DFT (r2SCAN) predicts that Sr2Pa2O7 [Imma] has a formation energy of -3.68 eV/atom.